Task: estimate the r²SCAN result for O replacing N (site 2 of 4) in monoclinic Ga₇N₄P₃ [Cm] (1 of 12 replaced).
Answer: theoretical gap between filled and empty levels 0.000 eV